Calculated properties

Calculations on LaCl<sub>2</sub>Br [R-3m, rhombohedral] with r²SCAN+rVV10 yield a formation energy of -2.6 eV per atom.

Calculations on HfIn<sub>2</sub>Tl [I-4m2, tetragonal] with r2SCAN yield a formation energy of 0.0 eV per atom.

Calculations on Rb2NaLiS2 [P-4m2] with PBEsol yield a formation energy of -1.1 eV per atom.

Calculations on matlockite-type SrFI with LDA yield a formation energy of -3.2 eV per atom.

With r2SCAN, we obtain for CaSnSeO6 [P312] a formation energy of -1.7 eV per atom.

Calculations on Sc<sub>3</sub>Ir<sub>2</sub>Ag [Cmmm, orthorhombic] with r²SCAN+rVV10 yield a formation energy of -0.8 eV per atom.

With TM, we obtain for ScTiRh<sub>4</sub>Ge<sub>4</sub> [Cmmm, orthorhombic] (remark: doubtful: it includes the strain energy of another functional's geometry) a formation energy of -0.7 eV per atom.

With PBEsol, we obtain for Sr<sub>2</sub>PdAg [P4/mmm, tetragonal] a formation energy of -0.4 eV per atom.